{"compound": "(110) surface of silicon with every outermost atom terminated by a single hydrogen atom", "system": "etch step H2O2(g) → H2O (near the surface, with no covalent bond to it) + O (on the site's own Si and its neighbour H), with the surface's Si-H parted (the first reaction of H2O2 near the Si-Si back bond of (*Si)(*SiH)2SiH), periodic slab with a lateral area of 1.25 nm²", "method": "r²SCAN+rVV10", "remark": "its k-points omit Γ, so the gap may be too wide", "HOMO level of the slab before the etch step (E_vac = 0) [eV]": -5.31, "position of the slab's lowest empty level prior to reaction, with the vacuum level set to zero [eV]": -3.23}
{"compound": "pyridine adsorbed on chlorinated α-Al2O3(0001), with 5.1 terminal Cl and 5.1 bridging OH per nm²", "system": "coverage 0.73 per nm², reacted: C5H6N (with H from the surface, unbound)", "method": "HSE06-D3//r²SCAN+rVV10", "remark": "not checked against measurements; other products may be lower", "reactive chemisorption energy, gas-phase reference (negative = exothermic) [eV]": -1.81}
{"compound": "a free-standing (010) film of 6 cation layers cut from polar orthorhombic (Pca21) HfO2", "system": "polar axis c, 2×1 cell, bare, doped with 2 Al for Hf and 1 O vacancy per 53 Å² cell, dopants in the middle layers", "method": "r²SCAN+rVV10", "remark": "not checked against measurements; the doped film is only metastable; its sign can depend on which middle layer the dopants took", "change in vacuum level difference upon doping (initially higher-E_vac face minus initially lower-E_vac face) [eV]": 0.25}
{"compound": "quartz-type germanium oxide", "system": "aluminum–phosphorus complex (Al_{Ge}–P_{Ge}), charge 0, C1 symmetry, local vibrational mode: the 4th highest of 12, mainly a stretch of O-P", "method": "r²SCAN", "remark": "may lie within the host's longitudinal optical band", "squared amplitude of the normalised mass-weighted eigenvector on one O atom at a distance of 1.56 Å from the defect P": 0.65, "fraction of the mode's kinetic energy localized on the defect's P atom": 0.15, "squared amplitude of the normalised mass-weighted eigenvector on one O atom at a distance of 1.50 Å from the defect P": 0.04, "squared amplitude of the normalised mass-weighted eigenvector on one O atom at a distance of 1.55 Å from the defect P": 0.03}
{"compound": "tantalum mononitride (TaN)", "space_group": "No. 187", "system": "palladium-for-nitrogen substitution, rich limits from the elemental reference phases or the onset of spontaneous vacancy formation, neglecting secondary compound phases", "method": "r²SCAN", "remark": "not checked against measurements", "Pd impurity formation energy in the Ta-rich limit, referenced to bulk Pd [eV]": 7.66, "Pd impurity formation energy in the N-rich limit, referenced to bulk Pd [eV]": 10.31}
{"compound": "K interstitial in a-HfAl₂O₅", "system": "q = +1, average of the lowest-energy sites of the cells", "method": "r²SCAN", "remark": "this method missed its lab check; a learned potential made the glass", "nearest-neighbor distance of K [Å]": 2.43}
{"compound": "low-cristobalite SiO₂(101) with 4.9 NH₂ per square nanometre", "system": "etch step (*O)SiF3 + Cl2(g) → *OCl + SiClF3(g) (Cl2 breaking the last Si-O back bond; once the site has reacted with 2 HF), periodic slab with a lateral area of 1.63 nm²", "method": "HSE06-D3(BJ)//r²SCAN+rVV10", "remark": "not checked against measurements; the surface is metastable, as it has a lower form", "adsorption energy of the pre-reaction complex (negative if exothermic) [eV]": -0.40, "overall reaction energy (isolated reactants to isolated products) [eV]": 1.56, "E(adsorbed products) − E(separated reactants) [eV]": 1.24, "E_des of the gaseous product [eV]": 0.32}
{"compound": "amorphous Ga₂O₃ (a-Ga₂O₃)", "system": "O atom (bonded to 2 Ga; to 3 Ga without the defect; 3.97 Å from the defect) at interstitial H (charge -1; as a hydroxyl; nearest metals Ga at 2.4 Å, Ga at 2.6 Å, Ga at 2.6 Å, Ga at 2.7 Å and Ga at 2.8 Å)", "method": "r²SCAN", "remark": "not checked against measurements; a learned potential made the glass; metals trap two of the electrons; includes a lasting rearrangement of the glass; without the cell's charged background, about 0.2 eV higher per unit of positive charge; with the core hole its sign may differ", "initial-state oxygen 1s core-electron binding energy minus its mean value in the film without defects [eV]": -0.47, "defect-induced initial-state shift in the O 1s binding energy of the same atom [eV]": -0.28}
{"compound": "the reaction Ir(CH2CHCH2)3* → Ir(CH2CHCH2)2(CH2CCH2)* + H* on Ir(111) precovered with 7.4 O per nm²", "system": "1.61 nm² cell", "method": "RPBE//rev-vdW-DF2", "remark": "the barrier may be far too high, as the path may not begin at the reactant's lowest pose; any barrier to entering the layer is left out", "saddle-point energy with respect to the gaseous reactant [eV]": 1.27}
{"compound": "clean Co(0001)", "system": "Cl atom (bonded to 3 Co of the surface) of adsorbed atomic Cl, coverage 1.19 × 10¹⁴ cm⁻²", "method": "r²SCAN+rVV10", "distance from adsorbate Cl to the bonded surface Co atom [Å]": 2.33, "vertical offset Δz from the highest non-H atom of the pre-adsorption surface [Å]": 1.9}
{"compound": "interstitial O near the interface of amorphous HfO2 on amorphous In2O3", "system": "2.9 Å into the amorphous In2O3 from interface 2, bonded to 1 Hf + 2 In at charge +1, bonded to 4 In at charge -2", "method": "HISS", "remark": "one site in one model; the defect moves or rebonds away from this site; a charge may be bound only by the small cell; the same calculation in HSE06 missed its lab check", "(+1/0) charge transition level above the VBM of amorphous In₂O₃ [eV]": 1.50}
{"compound": "clean Si(001)-2x1 with its in-plane lattice constant changed by +3.0%", "system": "neutral N atom on Si's site, 2.51 nm² slab cell", "method": "rev-vdW-DF2//r²SCAN+rVV10", "remark": "r2SCAN+rVV10 missed its lab check; a bare dimer is flat rather than buckled in some state; includes a rearrangement of the surface; on this stretched face a flat dimer may be lower", "E_seg, 9th → 3rd layer, under a dimer row (negative if favorable) [eV]": -2.13, "segregation energy from layer 9 to layer 6, negative if favorable [eV]": -0.19}
{"compound": "gas-phase oxidative addition Mo(EtCp)2 + SiH4 → MoH(EtCp)2(SiH3)", "method": "transition-state theory with Eckart tunneling on PBE0-D3(BJ)//ωB97X-D3(BJ)", "remark": "the same calculation in ωB97M-V missed its lab check on rates; spin-contaminated; needs a change of spin, so may be far slower; another path, which needs no crossing of spins, may set the rate; may be far slower at low pressure", "log10 k_HPL (singlet pathway, T = 100 °C, k in cm³/molecule/s)": -19.0, "log10 k_HPL (singlet pathway, T = 200 °C, k in cm³/molecule/s)": -17.8, "log10 k_HPL (singlet pathway, T = 300 °C, k in cm³/molecule/s)": -17.0, "log10 k_HPL (singlet pathway, T = 400 °C, k in cm³/molecule/s)": -16.4}
{"compound": "IGZO (InGaZnO₄)", "space_group": "No. 10", "system": "tin–vacancy complex (Sn_{In}–V_{Zn}), cations ordered, In site, first shell of 6 O with mean distance 2.19 Å, m_tot = 1 μB at q = 0 and 0 μB at q = -1", "method": "r²SCAN", "remark": "one charge is never the lowest (negative U); this method missed its lab check", "(0/1-) acceptor level above the valence band [eV]": 0.21, "(0/1-) acceptor level below the conduction band [eV]": 1.58}
{"compound": "aqueous hydrolysis of the silicon model compound SiH(SiH₃)₂-SiH₃ at the Si-Si bond", "system": "direct path (no adduct), 1 extra explicit water, pure water", "method": "DLPNO-CCSD(T)/CBS//B3LYP-D4 plus ωB97M-V/SMD solvation", "remark": "this method missed its lab check; a structure keeps a stray imaginary mode", "Δ‡G at 25 °C (greatest increase from the reactants or any preceding local minimum) [kJ mol⁻¹]": 177.9, "log₁₀(k_TST/s⁻¹) per bond (pure H₂O, 25 °C)": -18.4}
{"compound": "AlHCl₂ surface species on a NiAl(100) slab with aluminum termination", "method": "rev-vdW-DF2", "adsorption zero-point energy difference, adsorbed minus free state [eV]": 0.01, "net Bader charge of the adsorbate [e]": -1.33, "change in work function due to adsorption of one adsorbate per 1.0 nm² [eV]": 0.32, "largest harmonic frequency of the adsorbed species [1/cm]": 1874}
{"compound": "Bi on Cu's site in amorphous Cu50Ta50", "system": "mean over sites", "method": "r²SCAN", "remark": "this method missed its lab check; a learned potential made the glass; only 1 site gave a value; sites were chosen for an easy hop of the host's atom", "ΔQ relative to Cu self-diffusion (ΔE_m − E_b, vacancy mechanism, E_b > 0 for attraction) [eV]": -0.38}
{"compound": "the reaction CN* → C* + N* on Si-terminated HfSi(210) (axes b < c < a)", "method": "RPBE//rev-vdW-DF2", "remark": "not checked against measurements; the surface itself rearranges", "reaction energy with each species adsorbed separately [eV]": -0.07}
{"compound": "gas-phase formation of Rh(CH₂CHCH₂)₂(C₂H₅) and Zn(CH₂CHCH₂)(C₂H₅) from Rh(CH₂CHCH₂)₃ and Zn(C₂H₅)₂ via ligand exchange", "method": "ωB97M-V//ωB97X-D3(BJ)", "remark": "not checked against measurements; the saddle lies below the separated products; part of the path wasn't followed, so the barrier may be higher; a lower saddle may exist", "enthalpy barrier at 298 K with respect to the free reactants on the singlet potential energy surface [kJ mol⁻¹]": 33.3}
{"compound": "hafnium dioxide (HfO₂)", "space_group": "No. 29", "system": "scandium–titanium complex (Sc_{Hf}–Ti_{Hf}), charge 0, spin 1/2, about C1 symmetry, nucleus: O with 3 Hf at 2.02 to 2.20 Å, 2.59 Å from the atom with the most spin", "method": "HSE", "remark": "a lower, rearranged state exists; the electron may be partly the host's own", "net p-electron spin within the atom's projector augmented-wave sphere [electrons]": 0.060}
{"compound": "O loss from adsorbed HCOOH to give CHOH* and O* on Ru(0001) after preadsorption of 1.3 C5H5 per nm²", "system": "simulation cell of 1.59 nm² in the surface plane", "method": "RPBE//rev-vdW-DF2", "remark": "the clean surface's cell may differ in width", "ΔE_a,app (covered − clean), with gas-phase reference states [eV]": 0.18}
{"compound": "cobalt disilicide (CoSi₂)", "space_group": "No. 225", "system": "K dissolved, rich limits from the elemental reference phases or the onset of spontaneous vacancy formation, neglecting secondary compound phases", "method": "PBEsol on r²SCAN geometries", "remark": "the same calculation in r2SCAN missed its lab check; this route is in doubt", "equilibrium activation energy for diffusion by the Si vacancy mechanism, relative to its most stable site (Co-rich limit) [eV]": 1.25, "equilibrium E_a for Si-vacancy-assisted diffusion from the ground-state site, Si-rich [eV]": 3.03}
{"compound": "gas-phase ion-pair formation e⁻ + Mo(NtBu)F → MoF⁻ + NtBu⁺ (rearranged) + e⁻", "method": "CCSD(T)//ωB97X-D3(BJ)", "remark": "not checked against measurements; some of this molecule's thresholds have a large triples correction; a ground state's spin is unsure", "thermodynamic threshold energy at 0 K [eV]": 10.36}
{"compound": "germanium and titanium co-doped tetragonal-phase ZrO₂ (P42/nmc), at 6.25% and 6.25% of cation sites, respectively", "system": "σ = 0, single SQS configuration, Zr₂₈Ge₂Ti₂O₆₄", "method": "HSE", "remark": "not checked against measurements; the tetragonal cell is distorted, and is tetragonal only on average", "min(a_pc, b_pc, c_pc) [Å]": 5.040, "middle pseudocubic lattice parameter [Å]": 5.055, "longest pseudocubic lattice constant [Å]": 5.242}
{"compound": "O_i in the interfacial region of Si₄O₅N₂ on Si(001)", "system": "interface 1, 2.7 Å into a-Si₄O₅N₂, charge 0: bonded to 1 N + 1 Si, charge -2: bonded to 2 Si", "method": "TASK", "remark": "one site in one model; shallow levels aren't counted", "stable charge state q for E_F = E_V (Si) [e]": -1, "stable charge state with the Fermi level at the conduction band minimum of Si [e]": -2}
{"compound": "β-silicon nitride", "system": "carbon–carbon complex (C_{Si}–C_{Si}), spin magnetic moments of 1 and 0 μB in charge states -1 and -2, respectively, metastable in charge state -2", "method": "HISS + one-dimensional multiphonon theory with HSE06 coupling", "remark": "one charge is never the lowest (negative U); depends on where the coupling is taken; such values missed their lab check badly, and real capture can be far faster", "direct multiphonon electron capture cross-section at 300 K, charge state -1 [cm²]": 5.1e-18}
{"compound": "heteroepitaxial Si₀.₅Ge₀.₅ on Si(001) constrained to the substrate's in-plane lattice constant", "system": "Ge atom (bonded to 3 Si at 2.41 to 2.43 Å; 2.1 Å from the defect's centre; 1.9 Å into the Si0.5Ge0.5 from the interface) at a Si vacancy (charge -2; 0.7 Å into the Si0.5Ge0.5 from the interface) in a stack", "method": "HSE06 ΔSCF", "remark": "atoms' shifts narrowly missed their lab check; one small model of the interface", "Ge 2p CLS vs. the mean BE in the defect-free Si₀.₅Ge₀.₅ interior [eV]": -1.29}
{"compound": "HZO (HfZrO₄)", "space_group": "No. 7", "system": "fluorine–tantalum complex (F_{O}–Ta_{Hf}), alloy with ordered site occupancies, energetically preferred defect structure taken separately for each charge", "method": "HSE", "remark": "the pair may not be bound; its two charges lie on unlike sites or axes; not checked against measurements", "(2+/1+) double donor level above the valence band [eV]": 4.44, "∂(ε(+2/+1) − E_VBM)/∂P [meV/GPa]": 1, "linear pressure coefficient of E_CBM − ε(+2/+1) [meV/GPa]": 10}
{"compound": "gaseous YEt2(NH2)", "system": "name: amidodiethylyttrium", "method": "binary-encounter-Bethe (BEB) theory on Hartree-Fock orbitals with an ωB97M-V threshold", "remark": "not checked against measurements", "total electron-impact ionization cross section Q_ion(8 eV) [Å²]": 0.0335, "total electron-impact ionization cross section Q_ion(10 eV) [Å²]": 0.755, "total electron-impact ionization cross section Q_ion(12 eV) [Å²]": 1.84, "total electron-impact ionization cross section Q_ion(15 eV) [Å²]": 3.82, "total electron-impact ionization cross section Q_ion(20 eV) [Å²]": 7.90, "total electron-impact ionization cross section Q_ion(30 eV) [Å²]": 13.5}
{"compound": "a-GaZnO (Ga:Zn = 2:1)", "system": "O atom (bonded to 2 Ga and 2 Zn at 1.93 to 2.08 Å), melt-quench model no. 8, without defects", "method": "r²SCAN", "remark": "such values missed their lab check; a learned potential made the glass", "¹⁷O quadrupolar coupling constant C_Q [MHz]": 2.53, "quadrupolar asymmetry parameter η_Q": 0.27}
{"compound": "gas-phase reaction Rh(Me-amd)(CO)2 + NH3 → Rh(NH2)(CO)2 + HMe-amd", "system": "Me-amd: N,N'-dimethylacetamidinato", "method": "transition-state theory on PBE0-D3(BJ)", "remark": "not checked against measurements; the saddle lies below the separated products; the reactants first form a complex; the barrier from the reactants' complex may be much higher", "common logarithm of the pseudo-unimolecular rate constant in s⁻¹ at 300 °C with the co-reactant at 100 Pa": -2.6, "common logarithm of the pseudo-unimolecular rate constant in s⁻¹ at 400 °C with the co-reactant at 100 Pa": -0.8}
{"compound": "a C vacancy near the interface of SiO2 on 4H-SiC(1-100)", "system": "1.2 Å into the 4H-SiC from interface 2, at a site bonded to 4 Si", "method": "HISS", "remark": "one site in one model; the carrier is trapped on other atoms nearby; involves a charge that breaks a bond of the interface's own; the same calculation in HSE06 missed its lab check", "effective correlation energy U (negative for negative-U behavior), charge state -1 [eV]": -0.42}